DFT results

Al substituting for Zn in Pd9Cu2Zn in P4/mmm (1 in 4) was studied in PET-MAD-S 1.6 (machine-learned potential), where its energy of substitution equals -1.16 eV.
The (010) surface of Pt3Cu2In in Cmmm (18.1 Å film) was studied in rev-vdW-DF2, where its DOS within ~0.2 eV of E_F equals 0.388 states/eV per atom.
Ga7P3As3Sb in R3m was studied in DFT-r2SCAN, where its a-axis length equals 3.987 Å and its c lattice constant equals 68.50 Å.
An O dopant on a N site (6-fold site) in Y4TaN5 in I4 (1/20 substitution) was studied in DFT-HSE06, where its DOS within ~0.4 eV of E_F equals 0.189 states/eV per atom.
The (010) facet of CsKZnSn in Ama2 (12.3-Å-thick slab) was studied in HSE03+SOC, where its ionisation energy equals 2.32 eV.
Sc2FeZnC in C2/m was studied in DFT-PBEsol, where its cell volume per atom equals 14.6 A^3/atom.
RbNdS2 in R-3m was studied in MGGAC, where its net magnetization equals 0.75 μ_B/atom.
Within DFT-r2SCAN, the (110) facet of Hf2ZnIn in P4/mmm (4.3-Å-thick slab) is found to have a surface energy of 1.60 J/m^2.
A Ta dopant on a Nb site (next to 6 C) in Nb2W4C3N3 in P3m1 (25% Ta doping) was studied in DFT-PBEsol, where its DOS within ~0.4 eV of E_F equals 0.269 states/eV per atom.
Within DFT-HSE06, Sr5Ca3Ni2S12 in R32 is found to have an alloy formation enthalpy from the R-3c parent compounds Ca4NiS6 and Sr4NiS6 of 18.81 meV per atom.
Cd substituting for In in HfPdAgIn in F-43m (1 in 8) was studied in DFT-r2SCAN, where its a-axis length equals 6.621 Å, its average distance from the dopant site to its 8 nearest neighbors equals 2.865 Å and its per-atom volume change ΔV/V_0 equals -0.205 %.
Within DFT-HSE06, the (001) facet of ordered Ga0.4Al0.6N in C2/m (9.2-Å-thick slab) is found to have a surface energy of 2.09 J/m^2.